r2SCAN+rVV10 run on perovskite BaZrO3 with 2 substitutional Sc_Zr and 1 V_O in 8 formula units, minimum-energy configuration among those examined, no residual stress, sp. gr. P4/mmm (remark: not checked against measurements; its symmetry isn't settled) finished: effective coordination number of Zr = 6, largest displacement of Zr from its ideal site = 0.02 Å, mean bond length of Sc = 2.045 Å, shortest bond of Sc = 1.940 Å, effective coordination number of Sc = 4.9, largest displacement of Sc from its ideal site = 0.16 Å